## TiO2 in the rutile structure with Ga on 1 of the Ti sites and H on 1 of the interstitial sites in 8 formula units, most favorable arrangement found, P1 symmetry, no external stress
HSE06 on r2SCAN+rVV10 geometries results
remark: not checked against measurements
calculated band gap: 3.7 eV

## AlMe3 adsorbed on hydroxylated monoclinic HfO2(001), with 7.6 bridging OH per nm², adsorbed as the whole molecule, 0.95 per square nanometre
RPA@PBEsol//r2SCAN+rVV10 results
remark: not checked against measurements; counts from the monomer, though the vapour can be largely dimers
adsorption energy (negative if bound): -1.49 eV

## uncovered (110) face of tungsten, C atom (bonded to H, N and C, and to W of the surface; one of 2 alike) of intact adsorbed imidazole, surface concentration Γ = 0.88 nm⁻²
PBEsol ΔSCF on r2SCAN+rVV10 geometries results
remark: not checked against measurements
core-level C 1s binding-energy shift (relative to C bonded to H, C and N in gaseous imidazole, 1.37 and 1.37 Å from its heavy neighbours, after adding the adsorbate-free surface's work function): -1.20 eV

## gas-phase reaction NbOCl3 → NbOCl2 + Cl
a collision-limit estimate on r2SCAN-D4//PBE0-D3(BJ) with Lindemann falloff results
remark: not checked against measurements
log10 of an upper bound on the rate constant in s⁻¹ (300 °C, in 100 Pa of N2): -24.1

## Mo (Im-3m), C trapped at a vacancy, vacancies in equilibrium, under 1 bar each of CH4 and H2, if no compound forms
r2SCAN+rVV10 on rescaled r2SCAN geometries results
remark: not checked against measurements
log10 of the solubility in C atoms per host atom (100 °C): -44.9
log10 of the solubility in C atoms per host atom (400 °C): -22.2
log10 of the solubility in C atoms per host atom (800 °C): -11.4

## Cl substituting for Ti at the coincidence interface of C54 TiSi2(001) with Ru(0001), substituting on the most compressed Ti site, one solute atom per 0.79 nm², matched at 1:3 surface cells, rotated by 29.9°, Ru strained by 2% and 1.4%, with a the shortest axis and c the longest
DFT (r2SCAN) results
remark: not checked against measurements; an idealized interface, with no sites tried inside the Ru
segregation energy from a substitutional site in bulk TiSi2 (negative if bound): -1.05 eV

## clean (0001) facet of Ru, hexanethiol adsorbed, 1.01 nm² supercell
rev-vdW-DF2//r2SCAN+rVV10 results
remark: this method missed its lab check on desorption
molecular adsorption energy (negative if bound): -1.97 eV

## palladium monosilicide (Pnma), Pd lattice sites left vacant at random, 12% of Pd sites, equivalent to 6.2 per 100 total lattice sites, no thermal vibrations, isotropic average
PBEsol + Kubo-Greenwood results
remark: not checked against measurements; a cell changed shape, which a film might not allow
residual resistivity: 83.8 μΩ cm
residual resistivity per defect concentration: 13 μΩ cm per % of sites

## e + AlCl3 → Cl + AlCl2+ + 2e (dissociative ionization, gas phase)
B2GP-PLYP-D3(BJ)//ωB97X-D3(BJ) results
remark: not checked against measurements
thermochemical threshold energy at 0 K: 12.69 eV

## gaseous SiCl2(OSiMe3), name: dichloro(trimethylsiloxo)silicon
ωB97M-V without VV10//ωB97X-D3(BJ) results
remark: not checked against measurements
mean static electronic polarizability: 17.5 Å³

## dimerized Si(100) slab (2×1 reconstruction, one terminal H per dimer atom), gain peak (mostly the symmetric C-H stretch of CH2 bonded to C and Si) in the infrared difference spectrum (after less before, reacting groups only, field normal to the surface, 20 cm-1 line width) of the step Si-H* + Si(nPr)Cl3 → Si-Si(nPr)Cl2* + HCl, cell area 1.2 nm²
r2SCAN+rVV10 results
remark: the product may have lower forms
harmonic wavenumber: 2995 cm-1

## near-interfacial V_O defect containing 2 added H atoms, a-Al2O3 on a-InGaZn4O7, d_int = 5.2 Å (in a-Al2O3, from interface #1)
TASK results
remark: one site in one model; the passivant doesn't stay bonded at the defect; includes a wider rearrangement of the stack; an unsure charge correction; the same calculation in HSE06 missed its lab check
transition level above valence band of amorphous InGaZn4O7 (+4/+2): 1.48 eV

## hydroxylated α-cristobalite SiO2(101) (single silanols, 4.9 OH/nm²), Hf atom (in C8H23HfN4; bonded to 4 N, and to 2 O of the surface) of the adsorbed product of the step O-Hf(NEtMe)3* + Me2NNH2 → O-Hf(NEtMe)2(NHNMe2)* + HNEtMe (earlier: Hf(NEtMe)4 binds at O-H and loses NEtMe as HNEtMe), surface concentration Γ = 0.61 nm⁻²
PBEsol ΔSCF on r2SCAN+rVV10 geometries results
remark: not checked against measurements; the product may have lower forms; less sure for a transition metal in a compound
core-level Hf 4f7/2 binding-energy shift (relative to Hf bonded to 4 N in gaseous Hf(NEtMe)4): 0.60 eV

## surface reaction CH3C(CH2)(CH3)N_ads → CH3C(CH3)N_ads + CH2_ads on TaSi2(10-12), Si termination
harmonic transition-state theory on RPBE//rev-vdW-DF2 results
remark: the surface itself rearranges; the barrier may be far too high, as the path may not begin at the reactant's lowest pose
log10 of the backward rate constant in s⁻¹ (300 °C, per site at unit coverages): 1.9

## gallium arsenide (F-43m), hydrostatic stress fixed at σ_h = 2 GPa, tensile
DFT (r2SCAN) results
lattice constant a: 5.726 Å
experiment: GaAs (zincblende, F-43m) at ambient pressure: a = 5.653 Å (300 K)

## BN (F-43m), Y on B's site, neutral, 1e20 defects/cm³
r2SCAN + T-matrix and Boltzmann transport results
remark: this method missed its lab check
reduction of the lattice thermal conductivity at 300 K: 67 %
added thermal resistivity at 300 K: 2.5 m K/kW

## Ge–O scission in Ge(OH)3-OH by HCl(aq), associative mechanism, 3 additional explicit waters, preformed etchant complex at 1 mol/L
ωB97M-V/SMD//B3LYP-D4 results
remark: this method missed its lab check; the change with temperature is unreliable
Gibbs energy barrier at 80 °C (largest rise from the reactants or any minimum reached first): 35.6 kJ/mol
log10 of the Eyring rate per bond in s⁻¹ (80 °C, 1 mol/L of preassociated etchant): 7.6

## gas-phase reaction Cu(guan)2 → Cu(guan) + guan, guan: N,N'-diisopropyl-2-dimethylamidoguanidinato
r2SCAN-D4//PBE0-D3(BJ) results
remark: not checked against measurements
bond dissociation enthalpy at 298 K: 304.1 kJ/mol

## gas-phase ion-pair formation e⁻ + Si(vinyl)Cl → Si(vinyl)⁺ + Cl⁻ + e⁻
r2SCAN-D4//ωB97X-D3(BJ) results
remark: not checked against measurements
thermochemical threshold energy at 0 K: 7.82 eV

## the gas-phase dissociative ionization e⁻ + SrMe2 → SrMe + CH3⁺ + 2 e⁻
CCSD(T)//ωB97X-D3(BJ) results
remark: not checked against measurements
thermochemical threshold energy at 0 K: 11.77 eV

## an extra K atom in phosphosilicate glass with one P to eight Si, charge +1, Fermi level at mid-gap, mean over cells' lowest sites
HSE06 on r2SCAN geometries results
remark: not checked against measurements; the glass is a bond-switching model
solution energy (against a free K atom): -3.39 eV

## gas-phase reaction Sr(guan)2 → Sr(guan) + guan, guan: N,N'-diisopropyl-2-dimethylamidoguanidinato
r2SCAN-D4//PBE0-D3(BJ) results
remark: not checked against measurements
bond dissociation enthalpy at 298 K: 368.6 kJ/mol

## Al–Sr pair (neutral atoms, isolated), lowest-lying state found, measured from the free-atom dissociation limit
scalar-relativistic PBE0 results
remark: not checked against measurements
interaction energy (0.2 Å apart): 9322.5 eV
interaction energy (0.25 Å apart): 5788.6 eV
interaction energy (0.3 Å apart): 3769.7 eV
interaction energy (0.35 Å apart): 2578.9 eV
interaction energy (0.4 Å apart): 1845.3 eV
interaction energy (0.45 Å apart): 1367.6 eV

## the gas-phase reaction [GeEt2]2 → 2 GeEt2
a collision-limit estimate on ωB97M(2)//PBE0-D3(BJ) results
remark: not checked against measurements
log10 of an upper bound on the high-pressure rate constant in s⁻¹ (200 °C): 2.2
log10 of an upper bound on the high-pressure rate constant in s⁻¹ (300 °C): 5.3
log10 of an upper bound on the high-pressure rate constant in s⁻¹ (400 °C): 7.5

## magnesium oxide, N_O–V_Mg center, ground-state configuration in each charge state
DD-r2SCAN results
remark: the supercell may bias an open shell's anisotropy; not checked against measurements
lowest principal value of the elastic dipole (positive if it expands the crystal) (charge -1, Fermi level at the valence band top): 3.0 eV
middle principal value of the elastic dipole (positive if it expands the crystal) (charge -1, Fermi level at the valence band top): 3.5 eV
highest principal value of the elastic dipole (positive if it expands the crystal) (charge -1, Fermi level at the valence band top): 10.7 eV

## pristine (-111) facet of m-ZrO2, O atom (bonded to H and C, and to Zr of the surface; donating an H bond to O) of intact adsorbed hexafluoroacetylacetone (enol), surface concentration Γ = 0.75 nm⁻²
r2SCAN on r2SCAN+rVV10 geometries results
remark: at best metastable, as a reacted form is lower
Bader charge of O (ground state): -1.22 e
Bader charge of O (with the core hole, counting its charge): -0.78 e
adsorbate's gain of Bader electrons with the core hole (which overstates the charge transfer): 0.25

## alpha-Al2O3 (R-3c), C on Al's site next to F on O's site, in its lowest form at each charge
DFT (r2SCAN) results
remark: not checked against measurements
lowest principal value of the elastic dipole (positive if it expands the crystal) (charge +2, Fermi level at the valence band top): -5.5 eV
middle principal value of the elastic dipole (positive if it expands the crystal) (charge +2, Fermi level at the valence band top): -4.0 eV
highest principal value of the elastic dipole (positive if it expands the crystal) (charge +2, Fermi level at the valence band top): 23.0 eV

## a-InGaZnO (In:Ga:Zn = 10:1:1), O atom (bonded to 3 In; to 4 In without the defect; 3.66 Å from the defect) at an O vacancy (charge 0; the missing O was bonded to 4 In; nearest metals In at 1.7 Å, In at 2.3 Å, In at 2.6 Å, In at 2.7 Å and Ga at 3.4 Å)
LAK on r2SCAN geometries results
remark: such values missed their lab check; a learned potential made the glass; it may ionize in a larger cell
quadrupole coupling C_Q of ¹⁷O: -2.98 MHz

## 4H-SiC (P63mc), F on C's site next to a vacancy of Si, 4H polytype, charge -2, spin 1/2, on the hexagonal site of Si and the quasi-cubic site of C, about C1 symmetry, nucleus: C with 3 Si at 1.83 to 1.84 Å, with the most spin
PBEsol on HSE06 geometries results
isotropic ¹³C hyperfine coupling a: 89.5 MHz
axial ¹³C hyperfine coupling b (A∥ = a + 2b): 48.0 MHz
net spin on the atom (in its Voronoi cell): 0.543 electrons

## β-silicon nitride (P6_3/m), C_Si–V_N center, charge q = +3, host site N (CN 3, d(N–Si) = 1.73 Å)
DFT (r2SCAN) results
remark: such values missed their lab check; the frozen core may make Si's shifts 10 to 20% too large
initial-state Si 2p binding-energy shift from the perfect crystal (one atom 2.8 Å from the defect's centre): 1.73 eV
initial-state Si 2p binding-energy shift from the perfect crystal (one atom 2.9 Å from the defect's centre): 1.73 eV
initial-state Si 2p binding-energy shift from the perfect crystal (mean over 2 atoms 3.2 Å from the defect's centre, the lower in value of 2 sorts there): 1.52 eV
initial-state Si 2p binding-energy shift from the perfect crystal (mean over 2 atoms 3.2 Å from the defect's centre, the higher in value of 2 sorts there): 2.13 eV
initial-state Si 2p binding-energy shift from the perfect crystal (mean over 2 atoms 3.4 Å from the defect's centre): 1.43 eV

## reaction Se(OH)(g) + e⁻ → Se⁺(g) + OH(g) + 2e⁻
r2SCAN-D4//ωB97X-D3(BJ) results
remark: not checked against measurements
thermochemical threshold energy at 0 K: 12.63 eV

## electron-attachment-induced cleavage of vapor-phase AlH(NH2) into neutral Al(NH2) and the atomic hydrogen anion
PBE0-D3(BJ)//ωB97X-D3(BJ) results
remark: not checked against measurements
thermochemical threshold energy at 0 K: 1.21 eV